[r²SCAN molecular dynamics] bare Ag(111) surface, recoil ejection of Ag from the surface, single trajectory, 3.86 eV recoil of the topmost Ag atom along the outward surface normal, 9 Ag–Ag bonds to the substrate, cell area 0.86 nm², T = 0 K: force on silver directed back towards the surface at 190.77 fs = 0.70 eV/Å, force on silver directed back towards the surface at 244.77 fs = 0.30 eV/Å